- Nb$_{2}$O$_{3}$F$_{3}$ (space group No. 166): r2SCAN √⟨v_F²⟩ 4.69 10⁵ m/s
- LiAsSe$_{2}$ (space group No. 6): r2SCAN+rVV10 crystal density 4.63 g/cm^3, E$_{coh}$ 3.16 eV/atom
- Ga$_{4}$Sb$_{3}$As (space group No. 121): r2SCAN crystal density 5.49 g/cm^3, E$_{hull}$ (compound itself excluded from the hull) 15 meV per atom, E$_{coh}$ 3.01 eV/atom
- NaIrSe2 (space group P-3m1): r2SCAN r2SCAN-calculated ε$_{inf}$ 10.10
- Ni2Be3B (space group R-3m): r2SCAN heat of formation -0.29 eV/atom
- InSb$_{4}$Te$_{7}$ (space group No. 164): r2SCAN+rVV10 crystal density 6.43 g/cm^3, E$_{hull}$ (compound itself excluded from the hull) 19 meV per atom, E$_{coh}$ 2.78 eV/atom, DOS at the Fermi level 0.26 per eV per atom
- (11$\bar{2}$0)-oriented SrAs surface (space group No. 189): r2SCAN+rVV10 γ$_{surf}$ 0.79 J/m2
- SrGe$_{3}$Si$_{4}$ (space group No. 164): r2SCAN heat of formation -0.17 eV/atom
- LiIn$_{4}$P$_{3}$Te$_{2}$ (space group No. 119), temperature: 300: Boltzmann equation in r2SCAN+rVV10 direction-averaged lattice contribution to the thermal conductivity at 300 K from Boltzmann transport theory at the r2SCAN level 7.69 W/m·K, vdW-corrected r2SCAN phonon thermal conductivity κ$_{ph}$ in the direction of poorest heat conduction at 300 K 2.85 W/m·K, κ$_{L}$,max/κ$_{L}$,min (r2SCAN+vdW, 300 K) 3.5, r2SCAN+vdW average phonon linewidth-to-frequency ratio at 300 K 0.8 %, wave-like tunneling fraction of the lattice thermal conductivity at 300 K from the Boltzmann transport equation with r2SCAN 0.79 %
- (11$\bar{2}$0)-oriented Mg$_{2}$InSbTe$_{2}$ surface (space group No. 186): r2SCAN+rVV10 ionization potential 5.40 eV
- (101)-oriented Ni$_{2}$B surface (space group No. 140), ISPIN = 1: r2SCAN γ$_{surf}$ 2.51 J/m2
- YInSe$_{3}$ (space group No. 160): r2SCAN+rVV10 shear modulus μ 19 GPa, Young's modulus E 47 GPa
- CaCdZnSb$_{2}$ (space group No. 156), temperature: 300, bands: hse06, carriers: electrons, doping: 19: phonons at Γ and the response to a field (r2SCAN) low-frequency dielectric constant used as input to AMSET 24.5, effective polar-mode energy E$_{po}$ 21 meV
- YRu$_{3}$B$_{2}$ (space group No. 191), element: Y: a learned potential, harmonic, on a structure that the potential relaxed and DFT didn't lowest zone-center optical phonon frequency (MLIP, imaginary shown as negative) 30 cm-1, highest zone-centre mode wavenumber from an ML force field neglecting LO/TO splitting 629 cm-1, minimum phonon frequency over cell-doubling q-points with a machine-learned interatomic potential (negative values denote imaginary frequencies) 45 cm-1, MLIP minimum phonon frequency ω$_{min}$ (negative if imaginary, otherwise 0) 0 cm-1, maximum phonon frequency (machine-learning potential) 699 cm-1, mean phonon frequency ⟨ω⟩ (MLIP) 270 cm-1
- RbKHfTaON$_{3}$ (space group No. 61): HSE06 calculated VBM–CBM gap 3.30 eV
- (111)-oriented Ta$_{2}$WRe surface (space group No. 65): r2SCAN workfunction 4.49 eV
- InGaTeO$_{6}$ (space group No. 149): HSE06 magnetic moment 0.00 Bohr magnetons per atom
- CrB-type ScSi (space group No. 63): PBEsol electron-phonon resistivity at 300 K along the direction of highest conductivity 8.48 uOhm cm, ratio of the largest to the smallest principal resistivity 5.24, resistivity due to phonon scattering at 77 K, calculated with Ziman's formula 1.40 uOhm cm, temperature coefficient of resistivity (TCR) due to electron-phonon scattering at 300 K 0.411 % per K, Drude relaxation time at 300 K 18.4 fs, ħω_p (PBEsol) 3.94 eV
- (211)-oriented K$_{2}$TlAsTe$_{3}$ surface (space group No. 198): r2SCAN+rVV10 γ$_{surf}$ 0.34 J/m2
- Ag2InBSe4 (space group I-4): r2SCAN shear modulus μ 14 GPa, Young's modulus E 40 GPa
- marcasite-type RuAs$_{2}$: AMSET without the carriers' screening of phonons (r2SCAN's bands fitted to HSE06's, with spin-orbit coupling) electron mobility at 600 K (AMSET) 47 cm²/Vs, AMSET-calculated power factor (PF) at 600 K, maximised over electron concentration 27.7 μW/(cm K²), AMSET-predicted Seebeck coefficient α at 600 K for 10¹⁹ cm⁻³ electron doping -387 μV/K, maximum figure of merit zT under electron doping at 600 K using an assumed lattice thermal conductivity 0.93, electron mobility μ$_{e}$ at 600 K along the second-highest-mobility axis (AMSET) 58 cm²/Vs, polar optical phonon scattering rate of electrons in the pure crystal at 600 K 55.8 per ps
- (0001)-oriented Ba$_{3}$Sn$_{2}$SbO$_{9}$ surface (space group No. 164): r2SCAN ionization potential 4.35 eV
- Bi$_{2}$TeS$_{2}$ (space group No. 160), temperature: 900, bands: hse06, carriers: holes, doping: 19: derived from AMSET without the carriers' screening of phonons (r2SCAN's bands fitted to HSE06's, with spin-orbit coupling), and from the phonons' Boltzmann equation (r2SCAN+rVV10) ZT_max (p-type, T = 900 K, κ$_{ph}$ scaled from 300 K) 0.9
- YAg$_{2}$Zn$_{2}$V$_{3}$O$_{12}$ (space group No. 142): r2SCAN bulk modulus K 119 GPa